Task: estimate the DFT-r2SCAN result for a neutral Sc vacancy (site 4 of 5) in YSc5InN7 (Cm) (28-atom cell) (remark: doubtful: the moment doesn't fit the electron count, so bands are partly filled on this k-mesh).
Answer: M_tot per cell 2.144 μ_B and largest atomic spin magnetic moment 0.445 μ_B

Task: estimate the DFT-r2SCAN result for a neutral vacancy on the oxygen sublattice (V_O) (site 3 of 4) in monoclinic BaNpP2O8 (C2/c) (48 atoms per supercell).
Answer: M_tot per cell 12 μ_B and largest atomic spin magnetic moment 3.069 μ_B